First-principles data

Crystal; System; Theory; Remark; Result
amorphous InGaO_x (In/Ga = 2/1); O atom (neighbours In at 2.06 Å (which has 6 O), In at 2.09 Å (5 O), In at 2.12 Å (6 O), In at 2.36 Å (6 O)), melt-quench model no. 4, without defects, 1 eV smearing, energy calibration from the experimental ZnO peak position; r2SCAN with half a core hole; "not checked against measurements; a learned potential made the glass"; "X-ray absorption cross-section σ at O K-edge peak 1 of 4 1.06 Mb; cross section at the 2nd of 4 maxima in the O K-edge NEXAFS 0.79 Mb; O K-edge XANES intensity at the top of peak 3 of 4 (as a cross section) 0.99 Mb; maximum cross-section of the 4th of 4 peaks in the O K-edge absorption spectrum 0.46 Mb"
amorphous phase of In-Ga-Zn-O with 4:1:1 cation stoichiometry; "O atom (of a hydroxyl; neighbours Zn at 2.12 Å (which has 5 O), In at 2.18 Å (5 O), In at 2.34 Å (6 O); H at 0.987 Å; 0.99 Å from the defect) at interstitial H (charge +1; as a hydroxyl; nearest metals In at 2.5 Å, Zn at 2.5 Å, In at 2.6 Å, In at 2.8 Å and In at 3.0 Å), convolved with a 1 eV broadening function, energies calibrated on the observed peak of ZnO"; r2SCAN with half a core hole; "not checked against measurements; a learned potential made the glass"; "X-ray absorption cross-section σ at O K-edge peak 1 of 2 0.89 Mb; cross section at the 2nd of 2 maxima in the O K-edge NEXAFS 1.43 Mb"
amorphous GaZnO_x (Ga/Zn = 1/2); O atom (neighbours Ga at 1.86 Å (which has 4 O), Ga at 1.88 Å (5 O), Zn at 1.96 Å (4 O)), melt-quench model no. 5, without defects, 1 eV smearing, energy calibration from the experimental ZnO peak position; r2SCAN with half a core hole; "not checked against measurements; a learned potential made the glass"; "X-ray absorption cross-section σ at O K-edge peak 1 of 2 1.20 Mb; cross section at the 2nd of 2 maxima in the O K-edge NEXAFS 1.07 Mb"
amorphous phase of In-Ga-Zn-O with 2:3:1 cation stoichiometry; O atom (neighbours Ga at 1.83 Å (which has 4 O), Ga at 1.87 Å (5 O), In at 2.06 Å (6 O)), melt-quench model no. 3, without defects, 1 eV smearing, energy calibration from the experimental ZnO peak position; r2SCAN with half a core hole; "not checked against measurements; a learned potential made the glass"; "X-ray absorption cross-section σ at O K-edge peak 1 of 4 1.03 Mb; cross section at the 2nd of 4 maxima in the O K-edge NEXAFS 1.17 Mb; O K-edge XANES intensity at the top of peak 3 of 4 (as a cross section) 0.97 Mb; maximum cross-section of the 4th of 4 peaks in the O K-edge absorption spectrum 0.46 Mb"
amorphous phase of In-Ga-Zn-O with 2:2:1 cation stoichiometry; O atom (neighbours Ga at 1.81 Å (which has 4 O), Zn at 2.00 Å (5 O), In at 2.15 Å (6 O), In at 2.51 Å (6 O)), melt-quench model no. 8, without defects, 1 eV smearing, energy calibration from the experimental ZnO peak position; r2SCAN with half a core hole; "not checked against measurements; a learned potential made the glass"; "X-ray absorption cross-section σ at O K-edge peak 1 of 3 0.90 Mb; cross section at the 2nd of 3 maxima in the O K-edge NEXAFS 1.28 Mb; O K-edge XANES intensity at the top of peak 3 of 3 (as a cross section) 0.80 Mb"
amorphous In-Zn oxide (In:Zn = 1:5); "O atom (neighbours Zn at 2.02 Å (which has 3 O), Zn at 2.05 Å (4 O), Zn at 2.08 Å (4 O), Zn at 2.11 Å (4 O), Zn at 2.17 Å (4 O); 2.75 Å from the defect) at an O vacancy (charge 0; the missing O was bonded to 4 Zn; nearest metals Zn at 1.7 Å, Zn at 1.8 Å, Zn at 1.9 Å, Zn at 2.1 Å and Zn at 3.2 Å), 1 eV broadening, energy scale calibrated to ZnO's measured peak"; r2SCAN with half a core hole; "not checked against measurements; a learned potential made the glass; it may ionize in a larger cell"; "X-ray absorption cross-section σ at O K-edge peak 1 of 3 1.32 Mb; cross section at the 2nd of 3 maxima in the O K-edge NEXAFS 1.33 Mb; O K-edge XANES intensity at the top of peak 3 of 3 (as a cross section) 0.47 Mb"
amorphous InZnO_x (In/Zn = 1/2); "O atom (neighbours Zn at 1.98 Å (which has 4 O), Zn at 1.99 Å (4 O), Zn at 2.00 Å (4 O), In at 2.08 Å (5 O); 2.38 Å from the defect) at an O vacancy (charge +2; the missing O was bonded to 2 In and 2 Zn; nearest metals In at 2.4 Å, Zn at 2.5 Å, Zn at 2.7 Å, In at 2.8 Å and Zn at 2.9 Å), convolved with a 1 eV broadening function, energies calibrated on the observed peak of ZnO"; r2SCAN with half a core hole; "not checked against measurements; a learned potential made the glass; includes a lasting rearrangement of the glass"; "X-ray absorption cross-section σ at O K-edge peak 1 of 6 0.84 Mb; cross section at the 2nd of 6 maxima in the O K-edge NEXAFS 0.92 Mb; O K-edge XANES intensity at the top of peak 3 of 6 (as a cross section) 0.89 Mb; maximum cross-section of the 4th of 6 peaks in the O K-edge absorption spectrum 0.85 Mb; maximum cross-section of the 5th of 6 peaks in the O K-edge absorption spectrum 0.52 Mb; maximum cross-section of the 6th of 6 peaks in the O K-edge absorption spectrum 0.60 Mb"
amorphous InGaO_x (In/Ga = 1/2); "O atom (neighbours Ga at 1.90 Å (which has 4 O), Ga at 2.02 Å (5 O), In at 2.04 Å (4 O); 3.97 Å from the defect) at an O vacancy (charge +2; the missing O was bonded to 3 Ga; nearest metals Ga at 2.1 Å, Ga at 2.4 Å, Ga at 2.5 Å, In at 3.2 Å and Ga at 3.3 Å), convolved with a 1 eV broadening function, energies calibrated on the observed peak of ZnO"; r2SCAN with a full core hole; "not checked against measurements; a learned potential made the glass"; "X-ray absorption cross-section σ at O K-edge peak 1 of 4 1.16 Mb; cross section at the 2nd of 4 maxima in the O K-edge NEXAFS 0.75 Mb; O K-edge XANES intensity at the top of peak 3 of 4 (as a cross section) 0.56 Mb; maximum cross-section of the 4th of 4 peaks in the O K-edge absorption spectrum 0.42 Mb"
amorphous Ga2O3 (a-Ga2O3); "O atom (neighbours Ga at 1.82 Å (which has 4 O), Ga at 1.94 Å (5 O), Ga at 1.98 Å (6 O); 2.28 Å from the defect) at an O vacancy (charge +2; the missing O was bonded to 3 Ga; nearest metals Ga at 2.1 Å, Ga at 2.1 Å, Ga at 2.2 Å, Ga at 3.1 Å and Ga at 3.1 Å), convolved with a 1 eV broadening function, energies calibrated on the observed peak of ZnO"; LAK with a full core hole on r2SCAN geometries; "not checked against measurements; a learned potential made the glass"; "X-ray absorption cross-section σ at O K-edge peak 1 of 4 1.03 Mb; cross section at the 2nd of 4 maxima in the O K-edge NEXAFS 0.82 Mb; O K-edge XANES intensity at the top of peak 3 of 4 (as a cross section) 0.86 Mb; maximum cross-section of the 4th of 4 peaks in the O K-edge absorption spectrum 0.67 Mb"
amorphous In-Zn oxide (In:Zn = 2:1); O atom (neighbours Zn at 1.97 Å (which has 4 O), In at 2.05 Å (6 O), In at 2.15 Å (5 O), Zn at 2.30 Å (5 O)), defect-free, quenched sample 1, 1 eV broadening, energy scale calibrated to ZnO's measured peak; r2SCAN with half a core hole; "not checked against measurements; a learned potential made the glass"; "X-ray absorption cross-section σ at O K-edge peak 1 of 3 0.97 Mb; cross section at the 2nd of 3 maxima in the O K-edge NEXAFS 0.87 Mb; O K-edge XANES intensity at the top of peak 3 of 3 (as a cross section) 1.09 Mb"
amorphous GaZnO_x (Ga/Zn = 1/5); "O atom (neighbours Ga at 1.81 Å (which has 4 O), Zn at 1.95 Å (4 O), Zn at 1.95 Å (4 O); 3.22 Å from the defect) at an O vacancy (charge 0; the missing O was bonded to 1 Ga and 3 Zn; nearest metals Zn at 1.4 Å, Zn at 1.8 Å, Zn at 1.9 Å, Ga at 3.0 Å and Zn at 3.4 Å), convolved with a 1 eV broadening function, energies calibrated on the observed peak of ZnO"; LAK with a full core hole on r2SCAN geometries; "not checked against measurements; a learned potential made the glass; includes a lasting rearrangement of the glass"; "X-ray absorption cross-section σ at O K-edge peak 1 of 3 1.10 Mb; cross section at the 2nd of 3 maxima in the O K-edge NEXAFS 0.88 Mb; O K-edge XANES intensity at the top of peak 3 of 3 (as a cross section) 0.39 Mb"
amorphous InGaZnO4 (cooled at 3 K/ps); "O atom (of a hydroxyl; neighbours Ga at 1.95 Å (which has 5 O), In at 2.12 Å (6 O); H at 0.982 Å; 0.98 Å from the defect) at interstitial H (charge +1; as a hydroxyl; nearest metals Ga at 2.3 Å, Ga at 2.6 Å, In at 2.8 Å, Zn at 2.9 Å and In at 3.0 Å), 1 eV broadening, energy scale calibrated to ZnO's measured peak"; r2SCAN with half a core hole; "not checked against measurements; a learned potential made the glass; includes a lasting rearrangement of the glass"; "X-ray absorption cross-section σ at O K-edge peak 1 of 3 0.60 Mb; cross section at the 2nd of 3 maxima in the O K-edge NEXAFS 1.31 Mb; O K-edge XANES intensity at the top of peak 3 of 3 (as a cross section) 1.38 Mb"